{"compound": "Rb2Zn2OS2", "space_group": "C2/m", "method": "DFT-HSE06", "theoretical bandgap energy [eV]": 3.5}